First-principles data

Task: estimate the r²SCAN result for the (211) rock-salt NSc surface.
Answer: specific surface energy 2.94 J/m^2

Q: What does r2SCAN+rVV10 give for cubic Cu3MnTe4 (space group P-43m, cubic)?
A: The theoretical density is 6.59 g cm⁻³, the ΔE vs. competing phases is 29 meV/atom, the cohesive energy E_c is 3.41 eV per atom and the DOS at the Fermi level is 0.52 per eV per atom.

Q: What does HSE give for cubic ordered InSb0.25As0.75 (space group P-43m, cubic)?
A: The calculated energy gap is 0.21 eV.

Q: What does r²SCAN give for interstitial Zn in Hg2SnSiP4 (space group I-4) (remark: with one Sn atom pushed out of its site)?
A: The intercalation voltage for one added Zn atom is -0.90 V and the relaxation volume Ω_rel of an interstitial zinc atom is 23.4 Å3.

Q: What does HSE give for BiInS2 (space group P4/nmm)?
A: The enthalpy of formation is -0.30 eV per atom.

Q: What does r²SCAN give for the (023) orthorhombic GaN2Ti4 surface (space group Cmcm, orthorhombic)?
A: The work function Φ is 3.59 eV.

Task: estimate the r2SCAN+rVV10 result for tetragonal CdGeK2S4 (space group I-42m, tetragonal).
Answer: modulus of rigidity (G) 17 GPa and Young's modulus E 43 GPa

Task: estimate the r²SCAN result for Sr4CdO5 (space group I4/m).
Answer: incompressibility 100 GPa

Q: What does r2SCAN+U give for monoclinic Mo8O32VZr7 (space group C2, monoclinic)?
A: The incompressibility is 220 GPa.

Task: estimate the r²SCAN result for Ti6C5 (space group C2/m).
Answer: atomic volume 11.0 Å³ per atom

Task: estimate the r2SCAN+rVV10 result for pyrite-type CdSe2.
Answer: net magnetization 0.00 Bohr magnetons per atom

Q: What does r²SCAN give for the (-113) triclinic Ag2Al13 surface (space group P-1, triclinic) (remark: on (−113), next to Al)?
A: The r2SCAN dissociative adsorption energy of H2 (adjacent fragments) is 0.49 eV.